First-principles data

We ran binary-encounter-Bethe (BEB) theory on G0W0 levels//ωB97X-D3(BJ) on gaseous IrO4 (name: iridium tetroxide) (remark: not checked against measurements) and found that its total electron-impact ionization cross section at 100 eV is 10.5 Å², its total electron-impact ionization cross section at 200 eV is 9.16 Å², its total electron-impact ionization cross section at 500 eV is 5.83 Å² and its total electron-impact ionization cross section at 1000 eV is 3.65 Å².

When gaseous LaCl3(SMe2) (name: trichloro(dimethyl sulfide)lanthanum) is calculated with binary-encounter-Bethe (BEB) theory on G0W0 levels//ωB97X-D3(BJ) (remark: not checked against measurements), the total electron-impact ionization cross section at 100 eV is 24.7 Å², the total electron-impact ionization cross section at 200 eV is 18.9 Å², the total electron-impact ionization cross section at 500 eV is 10.7 Å² and the total electron-impact ionization cross section at 1000 eV is 6.42 Å².

When gaseous MnBr3 (name: manganese tribromide) is calculated with binary-encounter-Bethe (BEB) theory on G0W0 levels//ωB97X-D3(BJ) (remark: not checked against measurements), the total electron-impact ionization cross section at 100 eV is 15.1 Å², the total electron-impact ionization cross section at 200 eV is 11.7 Å², the total electron-impact ionization cross section at 500 eV is 6.82 Å² and the total electron-impact ionization cross section at 1000 eV is 4.13 Å².

We ran binary-encounter-Bethe (BEB) theory on G0W0 levels//ωB97X-D3(BJ) on gaseous SiF3(SH) (name: trifluoro(sulfanyl)silane) (remark: not checked against measurements) and found that its total electron-impact ionization cross section at 100 eV is 9.06 Å², its total electron-impact ionization cross section at 200 eV is 7.78 Å², its total electron-impact ionization cross section at 500 eV is 4.89 Å² and its total electron-impact ionization cross section at 1000 eV is 3.05 Å².